DFT results

AlB₇N₈ (#44), pressurized to 2 GPa
functional: PET-OMat-S+D3(BJ) (machine-learned potential)
volume: 8.8 Å³ per atom

NbWO₄ (#65), (001) plane strained biaxially by -1.2%
functional: GGA-PBE
volume: 11.5 Å³ per atom